Simulation summary

| compound | symmetry | case | method | remark | result |
|---|---|---|---|---|---|
| 2H-molybdenum diselenide | - | Sb$_{Mo}$ defect | G0W0 from r2SCAN + r2SCAN+rVV10 relaxation energies | a charge may not be stable; not converged with the cell's size; not checked against measurements | transition level ε(-1/-2) measured from the VBM 1.31 eV |
| 1/2 Al$_2$(NiPr$_2$)$_2$H$_4$(s) → AlC$_6$H$_{16}$N(g) | - | molecular crystal in the C2/c structure, primitive cell of 2 formula units | rev-vdW-DF2 | this method missed its lab check on differences between like compounds; probably too high, as the crystal has no thermal expansion or disorder; a very soft mode may overstate the entropy and pressure | sublimation entropy ΔS$_{sub}$ at 298 K and 1 bar 221 J/(mol K) |
| disilicon dinitride oxide | Cmc2$_1$, no. 36 | Sn$_{Si}$ defect, global-minimum configuration found for each charge state | HSE06 | not checked against measurements | ΔE^f (q = 0, hydrostatic, ΔV/V$_0$ = -1.5%) 143 meV; ΔE^f (q = 0, hydrostatic, ΔV/V$_0$ = +1.5%) -162 meV; E$_{form}$(ε$_{biax}$ = -2%) − E$_{form}$(ε$_{biax}$ = 0), (001) plane, q = 0 272 meV; E$_{form}$(ε$_{biax}$ = +2%) − E$_{form}$(ε$_{biax}$ = 0), (001) plane, q = 0 -423 meV; ΔE$_f$ (q = 0) at -1% strain under uniaxial stress along [100] 74 meV; ΔE$_f$ (q = 0) at +1% strain under uniaxial stress along [100] -84 meV |
| wurtzite GaN | P63mc | Ge on Ga's site next to a vacancy of Ga, charge -1, spin 1/2, about Cs symmetry, nucleus: N with 3 Ga at 1.92 Å, with the most spin | DD-PBE0 on HSE06 geometries | - | ¹⁴N isotropic hyperfine coupling constant 34.4 MHz; ¹⁴N dipolar HFCC A$_{dip}$ (A∥ = A$_{iso}$ + 2A_dip) 37.6 MHz; quadrupolar coupling constant C$_Q$ for nitrogen-14 3.88 MHz; N↑ − N↓ in the atom's Voronoi cell 0.814 electrons |